Computed values

Zn4SeS3 [P-43m], Gd on Zn's site, an ordered alloy by DFT (r2SCAN) → distance from the Gd atom to its nearest neighbour, S (charge -1) 2.61 Å, displacement of the Gd atom from the lattice site (charge -1) 0.26 Å